Simulation summary

Q: What does r2SCAN meta-GGA give for Ca3Mg4 in P63/m?
A: The a-axis length is 9.517 Å and the c-axis length is 5.453 Å.

Q: What does HSE06 hybrid DFT give for the (100) surface of Mo5Ag in P2/m (5.3 Å film)?
A: The calculated energy gap is 0.00 eV.

Q: What does PBEsol+D3(BJ) give for SnK2I6 in P21/c, no. 14?
A: The electron effective mass m* is 0.61 m_0.

Q: What does DFT (PBEsol) give for a thin (001)-oriented layer of diindium selenide (about 9 Å thick)?
A: The work function φ is 4.00 eV.

Task: estimate the DFT-LDA result for a (110)-oriented RuCr8 surface in I4/mmm, no. 139 (18.1 Å film).
Answer: near-Fermi-level density of states (DOS, window half-width ≈ 0.2 eV) 1.117 states/eV per atom

Task: estimate the r2SCAN meta-GGA result for an Au atom occupying a P lattice site (Au_P) in wurtzite-derived Mg2PN3 (16.7% Au).
Answer: total spin moment ms of the cell 2 μB and maximum atom-resolved spin moment 0.453 μB

Task: estimate the DFT (PBEsol) result for a Pb atom occupying an In lattice site (Pb_In) in InTi2 in I4/mmm, no. 139 (1 in 9).
Answer: near-Fermi-level density of states (DOS, window half-width ≈ 0.4 eV) 1.011 states/eV per atom

Task: estimate the r2SCAN+SOC result for a (110)-oriented Zn2Hf3 surface in P4/mmm, no. 123 (4.6 Å film).
Answer: work function φ 4.22 eV

Task: estimate the MACE-MPA-0 (machine-learned potential) result for the (11-20) surface of RuCo3 in P-6m2 (3.8 Å film).
Answer: surface energy 2.58 J/m^2

Q: What does DFT-LDA give for Pb2MgSSe2 in P3m1, no. 156 (remark: doubtful: it includes the strain energy of another functional's geometry)?
A: The E_form is -0.78 eV/atom.

Task: estimate the HSE06+D3 result for a two-dimensional crystal of SnSSe in C2/c, no. 15 (1 layer).
Answer: average distance from each atom to its closest neighbor 2.598 Å, distance between the outermost atomic planes 3.171 Å, a-axis length 6.455 Å and unit-cell edge length b 7.457 Å

Q: What does SOGGA give for Si substituting for P (site 3 of 4) in InAl6P4As3 in R3m (1 in 12) (remark: doubtful: it includes the strain energy of another functional's geometry)?
A: The substitution energy E_sub is 2.14 eV.